hcp Cd [P63/mmc], at 2 GPa; PBEsol (remark: without LO-TO splitting); ω_max(Γ) 127 cm^-1
ZnSe (zinc(II) selenide), +2% axial strain in the [001] direction; PET-OMat-S (machine-learned potential); ΔE vs. the undeformed cell 1.455 meV per atom; uniaxial stress (tension positive) 1.008 GPa